Within DFT-LDA, cubic Rb4Ca3CdCl12 (Im-3m) (under uniaxial strain of +0.75% in the [001] direction) is found to have an energy relative to the unstrained cell of 0.266 meV/atom and a uniaxial stress, positive in tension of 0.511 GPa. monoclinic Nb3AsP2 (C2) (biaxially strained by +0.8% in the (001) plane) was studied in GGA-PBEsol, where its energy relative to the unstrained cell equals 2.575 meV/atom and its mean in-plane stress, positive in tension equals 3.449 GPa. TlInAsBr (Fmmm) (+2% biaxial strain in the (100) plane) was studied in r²SCAN+rVV10 (remark: doubtful: it includes the strain energy of another functional's geometry), where its energy relative to the unstrained cell equals -2.989 meV/atom. Within PBE+D3(BJ), Janus SnSSe (P3m1) (+2.4% biaxial strain in the (0001) plane) is found to have an energy relative to the unstrained cell of 10.24 meV/atom and a mean in-plane stress, positive in tension of 2.731 GPa. rhombohedral HgZnSeTe (R3m) (biaxially strained by -1% in the (10-10) plane) was studied in DFT-LDA, where its energy relative to the unstrained cell equals 1.328 meV/atom and its mean in-plane stress, positive in tension equals -0.784 GPa. Within Stillinger-Weber (force field), trigonal HgZnS2 (P3m1) (+2% (11-20) biaxial strain, out-of-plane dimension fixed) is found to have an energy relative to the unstrained cell of 9.706 meV/atom and a mean in-plane stress, positive in tension of 3.229 GPa. Within EAM (force field), trigonal W2Mo (P-3m1) (biaxially strained by -1.5% in the (0001) plane) is found to have an energy relative to the unstrained cell of 11.77 meV/atom and a mean in-plane stress, positive in tension of -7.988 GPa. trigonal In4SeS3 (P-3m1) (+2% (0001) biaxial strain, out-of-plane dimension fixed) was studied in PET-OMAD-S+D3(BJ) (machine-learned potential), where its energy relative to the unstrained cell equals 6.356 meV/atom and its mean in-plane stress, positive in tension equals 1.905 GPa. Within MACE-MPA-0 (machine-learned potential), β-silicon nitride (+2.4% strain along the [0001] axis, no transverse cell relaxation) is found to have an energy relative to the unstrained cell of 9.000 meV/atom and a uniaxial stress, positive in tension of 11.04 GPa. Within GGA-PBEsol, orthorhombic HfTiGe2 (Pmma) (biaxially strained by +3% in the (001) plane) (remark: doubtful) is found to have an energy relative to the unstrained cell of 17.59 meV/atom. Within GGA-PBEsol, orthorhombic MgZnO2 (Pmn21) (biaxially strained by +0.5% in the (001) plane) is found to have an energy relative to the unstrained cell of 0.214 meV/atom and a mean in-plane stress, positive in tension of 0.620 GPa. rhombohedral CoPt2Cu2 (R3m) (under uniaxial strain of -1.5% in the [11-20] direction) was studied in PET-OMat-S (machine-learned potential), where its energy relative to the unstrained cell equals 2.452 meV/atom and its uniaxial stress, positive in tension equals -4.026 GPa. Within BLYP, rhombohedral Sc4InN5 (R-3m) (biaxially strained by +0.8% in the (0001) plane) is found to have an energy relative to the unstrained cell of 1.764 meV/atom and a mean in-plane stress, positive in tension of 3.264 GPa. rock-salt yttrium nitride (Fm-3m) (+1.6% (001) biaxial strain, out-of-plane dimension fixed) was studied in GGA-PBEsol, where its energy relative to the unstrained cell equals 8.665 meV/atom and its mean in-plane stress, positive in tension equals 6.276 GPa. monoclinic HfTi5C3N3 (Cm) (biaxially strained by +3.6% in the (100) plane) was studied in PET-MAD-S 1.6 (machine-learned potential), where its energy relative to the unstrained cell equals 44.53 meV/atom and its mean in-plane stress, positive in tension equals 17.60 GPa. Within GGA-PBEsol, monoclinic Co8Si3Ge (Pm) (-3% strain along the [010] axis, no transverse cell relaxation) (remark: doubtful) is found to have an energy relative to the unstrained cell of 12.98 meV/atom.